First-principles data

Crystal, Space group, Functional, Remark, Mixing energy relative to Ba3Sr3Mg2 and Ba3Ca3Mg2 in the Immm structure [meV/atom]
Ba6Sr5CaMg4, C2/m, vdW-DF-cx, doubtful: it includes the strain energy of another functional's geometry, 0.088